## ordered Ga0.75Al0.25N in R3m, rhombohedral, uniaxial strain ∥ [11-20]: +0.8%
PET-OMat-S (machine-learned potential) results
remark: without LO-TO splitting
top optical phonon: 750 cm-1

## Al3N2As in I-4m2, tetragonal
DFT-PBEsol results
remark: without LO-TO splitting
top optical phonon: 607 cm-1

## B8P3As4Sb in Pm, monoclinic
DFT-PBEsol results
lowest optical phonon at the zone centre (negative if imaginary): 101.3 cm⁻¹

## CmPd2 in Fd-3m, cubic
optB86b-vdW results
remark: not the ground state
net moment: 2.34 μB/atom